{"compound": "clean Cu(110) surface after addition of 11.2 Br/nm²", "system": "recoil ejection of Br from the surface, PKA: outermost Br with 2 Br–Cu bonds to the surface, direction: outward normal, cell: 0.72 nm², temperature: 0 K", "method": "r2SCAN", "mean length of its Br-Cu bonds to the surface (before the kick) [Å]": 2.33, "Bader charge of the kicked Br (before the kick) [e]": -0.47, "mean Bader charge of the Cu bonded to it (before the kick) [e]": 0.59}